First-principles data

At the mBEEF level, LuZnGa$_2$ [No. 123] shows a formation energy of -0.49 eV/atom. At the PET-MAD-S 1.6 (machine-learned potential) level, Rb$_2$PoI$_6$ [No. 87] shows a formation energy of -1.12 eV/atom. According to HSE06, Pt$_2$CoNi [No. 12] has a formation energy of -0.40 eV/atom. At the r2SCAN level, FePt4Ni4 [I4/mmm] shows a formation energy of -0.20 eV/atom. According to optB88-vdW, MgZn3TeS2Se [Amm2] has a formation energy of -0.85 eV/atom. According to rSCAN, NbVO5 [P4/nmm] (remark: doubtful: it includes the strain energy of another functional's geometry) has a formation energy of -2.72 eV/atom. At the SCAN level, full-Heusler TaRu$_2$Al shows a formation energy of -0.92 eV/atom. At the r²SCAN+SOC level, Zr$_2$S [No. 164] shows a formation energy of -1.27 eV/atom. According to LDA, Mg$_3$Zn$_3$SeTe$_5$ [No. 156] (remark: doubtful: it includes the strain energy of another functional's geometry) has a formation energy of -0.61 eV/atom. At the r2SCAN level, Hf$_3$In [No. 223] shows a formation energy of -0.14 eV/atom. According to PET-OMat-S (machine-learned potential), InTi$_2$C [No. 160] has a formation energy of -0.69 eV/atom. At the rev-vdW-DF2 level, BaScNi$_2$Si$_2$ [No. 99] shows a formation energy of -0.55 eV/atom. At the r²SCAN+rVV10+SOC level, Rb$_2$ZrClI$_3$Br$_2$ [No. 8] shows a formation energy of -1.91 eV/atom. According to r2SCAN, CaPt$_3$B [No. 99] has a formation energy of -0.78 eV/atom. According to r2SCAN, Co$_4$Ti$_3$Al [No. 229] has a formation energy of -0.48 eV/atom. According to PBEsol, Ba2TcH7 [Cm] has a formation energy of -0.48 eV/atom. According to PBEsol, ZrRuSe [No. 216] has a formation energy of -0.68 eV/atom. At the HSE06 level, HfCu3 [Pm-3m] shows a formation energy of 0.19 eV/atom. According to r2SCAN, Al$_4$AsBi$_3$ [No. 25] has a formation energy of -0.13 eV/atom. At the LDA level, LaYMo$_2$B$_2$N$_2$ [No. 99] shows a formation energy of -1.04 eV/atom. According to PBEsol, In4AlAs4Sb [R3m] has a formation energy of -0.19 eV/atom. According to PBEsol, Ti$_3$Co$_2$Cu [No. 164] has a formation energy of -0.29 eV/atom. At the r²SCAN+D4 level, CsRb$_3$AuBr$_3$ [No. 38] shows a formation energy of -1.64 eV/atom. According to MACE-MPA-0 (machine-learned potential), Ti$_3$N [No. 167] has a formation energy of -0.99 eV/atom.